First-principles data

YCu2Zn9 [I41/amd]
functional: r2SCAN
mean atomic volume: 14.7 Å³/atom

Ba2SiSe4 [P21/m]
functional: r2SCAN+rVV10
mean atomic volume: 30.0 Å³/atom

Ac2SnTe [I41/amd], (101) surface plane
functional: r2SCAN+rVV10
work function Φ: 3.19 eV

CaMg2F6 [C2/m]
functional: HSE06
theoretical min. direct gap: 9.37 eV